When monoclinic Ag2ZnGa5 (space group C2/m) is calculated with r2SCAN, the average Ag Bader charge is -0.24 e, the average Zn Bader charge is 0.16 e and the average Ga Bader charge is 0.07 e.

We ran r2SCAN+rVV10 on C16H14BaO8 (space group C2/c) and found that its hole effective mass along a is 11 m_e, its hole eff. mass (b direction) is 15 m_e and its effective hole mass along the ab-plane normal is 34 m_e.

We ran r2SCAN+U on hexagonal Ba3MnTi2O9 (space group P6_3mc) and found that its electron density-of-states effective mass is 14 m_e, its NC (300 K) is 1.3e+21 per cm³, its energy distance to the next-lowest conduction band with the same spin orientation is 0.00 eV, its mh* is 2.5 m_e, its hole density-of-states effective mass is 2.3 m_e and its NV (300 K) is 8.5e+19 per cm³.

We ran r2SCAN on tetragonal La2IrPt3Si4 (space group P-4m2) and found that its 450 nm reflectance is 43 %, its 550 nm reflectance is 45 %, its 633 nm reflectance is 46 % and its 650 nm reflectance is 47 %.

We ran r2SCAN + SOC on triclinic Sn2H3CPO3Cl2 (space group P-1) and found that its SOC-induced valence-band spin splitting is 0.00 meV, its coefficient α of the SOC-induced valence-band spin splitting is 0.00 eV Å, its SOC-induced conduction-band spin splitting is 0.00 meV and its spin-splitting coefficient α for conduction electrons is 0.00 eV Å.

We ran HSE06 on monoclinic Cs2Ag2PaTe4 (space group C2/m) and found that its computed min. direct gap is 1.34 eV.

When monoclinic HfZrTi2N4 (space group P2/m) is calculated with HSE06, the computed band gap is 0.00 eV.

We ran r2SCAN on monoclinic Y4Au2In5 (space group P2/m) and found that its CIELAB lightness L* is 78, its color coordinate a* is 0.00, its CIELAB b* is 3 and its CIE 1976 a,b chroma is 3.